r2SCAN+rVV10 run on lone Mo adatom on stepped Ru(0001) at the B step (triangular microfacet) (remark: this method missed its lab check on barriers; the slab's magnetism may be an artefact) finished: diffusion barrier for hops on the terrace above the step = 0.594 eV, edge-diffusion activation barrier at the lower step edge (hop mechanism) = 0.740 eV, E_hop for descent over the step (from the upper edge) = 0.894 eV, additional step-edge barrier for hopping down, taken as descent saddle energy minus terrace saddle energy = 0.562 eV, downhill exchange barrier at the step, from the upper edge = 0.489 eV, step-edge (Ehrlich–Schwoebel) barrier for interlayer exchange, descent saddle minus terrace saddle = 0.157 eV
RPBE run on a single Cu adatom at a close-packed step, with Ag in every second site of its edge, of Cu(100) (remark: the same calculation in r2SCAN+rVV10 missed its lab check on barriers; the adatom is metastable, as it's lower once it enters or rearranges the surface; the added element's arrangement is assumed) finished: diffusion barrier for hops on the terrace above the step = 0.505 eV, edge-diffusion activation barrier at the lower step edge (hop mechanism) = 0.404 eV, E_hop for descent over the step (from the upper edge) = 0.681 eV, additional step-edge barrier for hopping down, taken as descent saddle energy minus terrace saddle energy = 0.328 eV, downhill exchange barrier at the step, from the upper edge = 0.239 eV, step-edge (Ehrlich–Schwoebel) barrier for interlayer exchange, descent saddle minus terrace saddle = -0.114 eV
PBEsol run on isolated Rh adatom at an Bi-alloyed A-type step edge on Rh(111) (Bi in alternate edge sites) (remark: the same calculation in r2SCAN+rVV10 missed its lab check on barriers; the adatom is metastable, as it's lower once it enters or rearranges the surface; the added element's arrangement is assumed) finished: diffusion barrier for hops on the terrace above the step = 0.127 eV, edge-diffusion activation barrier at the lower step edge (hop mechanism) = 0.661 eV, E_hop for descent over the step (from the upper edge) = 1.278 eV, additional step-edge barrier for hopping down, taken as descent saddle energy minus terrace saddle energy = 1.260 eV, downhill exchange barrier at the step, from the upper edge = 0.261 eV, step-edge (Ehrlich–Schwoebel) barrier for interlayer exchange, descent saddle minus terrace saddle = 0.243 eV
PBEsol run on a single Mo adatom at a close-packed step, with Ni in every second site of its edge, of Mo(110) (remark: the same calculation in r2SCAN+rVV10 missed its lab check on barriers; the adatom is metastable, as it's lower once it enters or rearranges the surface; the added element's arrangement is assumed) finished: diffusion barrier for hops on the terrace above the step = 0.700 eV, edge-diffusion activation barrier at the lower step edge (hop mechanism) = 0.685 eV, E_hop for descent over the step (from the upper edge) = 1.232 eV, additional step-edge barrier for hopping down, taken as descent saddle energy minus terrace saddle energy = 1.062 eV, downhill exchange barrier at the step, from the upper edge = 0.182 eV, step-edge (Ehrlich–Schwoebel) barrier for interlayer exchange, descent saddle minus terrace saddle = 0.012 eV